Calculated properties

| crystal | space group | method | result |
|---|---|---|---|
| kappa-phase W4Hf9B | - | r²SCAN | V/N 19 Å³/atom |
| Ca2GaSnN | P21/m | r²SCAN | formation energy per atom -0.7 eV/atom |